First-principles data

formula; case; theory; remark; result
dangling bond on an As atom back-bonded to one As, one Ga and one In, near the interface between Al2O3 and In0.5Ga0.5As(001) terminated by As; 1.4 Å into the In0.5Ga0.5As from interface 2, the lower As-terminated (001) face of In0.5Ga0.5As against Al2O3, total charge 0, reaction: As-H → bare As + H in a nearby bond; r²SCAN; "one path at one site in one model; the bonds that change differ from those named; the reactants have a lower arrangement; not checked against measurements"; energy of the initial state relative to the neutral passivated site alone 0.31 eV
an N dangling bond (backed by two Si) near the interface of Si2N2O on Si(001); 0.9 Å into the amorphous Si2N2O from interface 1, total charge 0, reaction: N-H → bare N + H in a nearby bond; RPBE; "one path at one site in one model; the bonds that change differ from those named; not checked against measurements"; "energy of the initial state relative to the neutral passivated site alone 0.27 eV; energy of the transition state relative to the neutral passivated site alone 2.57 eV; energy of the final state relative to the neutral passivated site alone 0.82 eV"